{"formula": "ordered Si0.5Ge0.25Sn0.25", "sg": "P-4m2", "xc": "r2SCAN", "mean atomic volume [Å³ per atom]": 24.2}